First-principles data

Within DFT (PBEsol), Cu2PdCo4Pt in No. 123 is found to have a volume per atom of 11.9 Å^3/atom.
Within HSE03, a double perovskite Sr2ScNbO6(010) slab in No. 14 (8.5 Å thick layer) is found to have a conduction band minimum below the vacuum level of 2.48 eV.
Within r2SCAN+rVV10, a ScZr2Zn6(10-10) slab in No. 191 (12.8 Å thick layer) is found to have a surface energy σ of 2.05 J/m2.
Ca3Mg2Al7 in No. 12 was studied in HSE06 hybrid DFT, where its near-Fermi-level density of states (DOS, window half-width ≈ 0.4 eV) equals 0.360 states/eV per atom.
Within HISS+SOC, a FrSnAs(10-10) slab in No. 186 (3.7 Å thick layer) is found to have a conduction band minimum below the vacuum level of 2.88 eV.
a RhPt5(110) slab in No. 123 (5.8 Å thick layer) was studied in HSE06 hybrid DFT, where its computed bandgap energy equals 0.00 eV.
Within PBEsol+D3, the (11-20) surface of CaCuSb in P63/mmc (6.6 Å film) (remark: doubtful: it includes the strain energy of another functional's geometry) is found to have a surface energy σ of 1.26 J/m2.
a Ti7Nb3(100) slab in No. 12 (13.0 Å thick layer) was studied in r2SCAN meta-GGA, where its work function φ equals 3.76 eV.
Within r2SCAN meta-GGA, a HfRh2Al5(100) slab in No. 139 (6.1 Å thick layer) is found to have a near-Fermi-level density of states (DOS, window half-width ≈ 0.2 eV) of 0.631 states/eV per atom.
The (001) surface of Pd8Zn2As in Immm (6.6 Å film) was studied in DFT (PBEsol), where its near-Fermi-level density of states (DOS, window half-width ≈ 0.2 eV) equals 0.667 states/eV per atom.
Within PET-OMat-S (machine-learned potential), a neutral Si vacancy (VSi) (next to 1 Ge and 3 Sn) in Si4GeSn3 in No. 146 (32-atom supercell, referenced to the pure elements) is found to have an E_f of 0.48 eV.
A (110) film of TiW2Mn (about 9 Å thick, with Nb for the outermost Ti) was studied in DFT (PBEsol), where its near-Fermi-level density of states (DOS, window half-width ≈ 0.2 eV) equals 0.884 states/eV per atom, its spin polarisation in the vicinity of the Fermi level equals -8.15 % and its maximum site-projected spin moment equals 1.495 Bohr magnetons.
Within DFT (PBEsol), a lutetium oxyselenide(11-20) slab in No. 164 (3.7 Å thick layer) is found to have an ionisation energy of 5.02 eV.
Within AM05, the (11-20) surface of CsGaBiH in P3m1 (13.6 Å film) is found to have a computed bandgap energy of 1.11 eV.
a Fe2PdNi(100) slab in No. 139 (5.4 Å thick layer) was studied in DFT (PBEsol), where its work function φ equals 4.74 eV.
Within HSE06 hybrid DFT, TlCdAsBr6 in No. 149 is found to have a computed bandgap energy of 3.29 eV.